First-principles data

Experiment gives LiB3O5 (Pna21) an optical gap of 8.0 eV (single crystal, absorption edge at 155 nm). LBO (LiB3O5) was studied in HSE06, where its theoretical bandgap equals 8.35 eV. Experiment gives Al2S3 (P61) a band gap of 4.1 eV. Within HSE06, Al2S3 (Fddd, no. 70) is found to have a theoretical bandgap of 2.48 eV. Ag3AmF7 (Cm) was studied in HSE06, where its theoretical bandgap equals 1.65 eV. Within HSE06, LaVON (P4/nmm, no. 129) is found to have a theoretical bandgap of 0.00 eV. C13H14BClN4O4 (P-1, no. 2) was studied in HSE06, where its theoretical bandgap equals 4.32 eV. Within HSE06, Ba3HfS5 (I4/mcm, no. 140) is found to have a theoretical bandgap of 2.43 eV. Within HSE06, Al2AmTe4 (P4/nbm, no. 125) is found to have a theoretical bandgap of 1.10 eV. Within r²SCAN, La8PtAg2 (C2/m, no. 12) is found to have a theoretical bandgap of 0.00 eV. Tl3AcPu2Se6 (C2/m, no. 12) was studied in r²SCAN+rVV10, where its theoretical bandgap equals 0.85 eV. Ba2InAsS5 (Cmc21, no. 36) was studied in HSE06, where its theoretical bandgap equals 1.97 eV. SrZrO3 (R-3c, no. 167) was studied in r²SCAN, where its theoretical bandgap equals 4.25 eV. Within HSE06, NiBr2F8 (P-1) is found to have a theoretical bandgap of 4.50 eV.